{"compound": "CdSn2Te3", "space_group": "I4/mmm", "system": "neutral Te-on-Sn antisite, 30-atom cell, from the pure elements", "method": "r2SCAN meta-GGA", "ΔEf [eV]": 1.03}
{"compound": "orthorhombic AgCuSbS4", "space_group": "Imma", "method": "r²SCAN+D3(BJ)", "electronic DOS in a window of about ±0.4 eV centered on the Fermi energy [states/eV per atom]": 0.371}
{"compound": "monoclinic Ca3Ni2Sn4", "space_group": "C2/m", "system": "substitutional Al impurity at the Sn site (Al_Sn) (9-fold site), 1 in 16", "method": "r²SCAN+rVV10", "ΔE_sub [eV]": 0.36}
{"compound": "monoclinic Na4Zn2TiSnS2Se6", "space_group": "Cm", "method": "HSE06 hybrid DFT", "mean interatomic distance between tin and its 4 nearest neighbouring atoms [Å]": 2.499, "mean interatomic distance between titanium and its 4 nearest neighbouring atoms [Å]": 2.357}
{"compound": "monoclinic PtPd6Au2", "space_group": "C2/m", "system": "(1 0 0) facet, 16.7 Å film", "method": "HSE06 hybrid DFT", "electronic DOS in a window of about ±0.2 eV centered on the Fermi energy [states/eV per atom]": 0.887}
{"compound": "cubic Pd7In", "space_group": "Fm-3m", "system": "substitutional Zn impurity at the In site (Zn_In), 1 in 4", "method": "SevenNet-0 (machine-learned potential)", "ΔE_sub [eV]": 0.45}
{"compound": "cubic ZnTa2N4", "space_group": "Fd-3m", "method": "r2SCAN meta-GGA", "hole eff. mass (directional harmonic avg.) [m_e]": 0.328}
{"compound": "Li2O", "space_group": "Fm-3m", "system": "Fe substituting for Li, 1 in 32", "method": "HSE06 hybrid DFT", "calculated gap between the highest occupied and lowest unoccupied levels [eV]": 2.551, "net spin magnetisation per cell [μB]": 3, "maximum local spin moment [μB]": 2.529}
{"compound": "cubic ScFeIrRh", "space_group": "F-43m", "system": "(1 1 0) facet, 6.5 Å film", "method": "r2SCAN meta-GGA", "net magnetization [μB per atom]": 1.08}
{"compound": "tetragonal SrMgAg", "space_group": "P4/nmm", "system": "(1 0 0) facet, 11.3 Å film", "method": "HSE06 hybrid DFT", "WF [eV]": 3.05}
{"compound": "Ta2RuN3", "space_group": "P-62m", "system": "(10-10) surface, 13.3 Å film", "method": "mBEEF", "remark": "doubtful: it includes the strain energy of another functional's geometry", "specific surface energy [J m-2]": 2.82}
{"compound": "Cs2U2O7", "space_group": "C2/m", "system": "neutral U vacancy, 33-atom cell", "method": "TASK", "remark": "doubtful", "net spin magnetisation per cell [μB]": 0.003}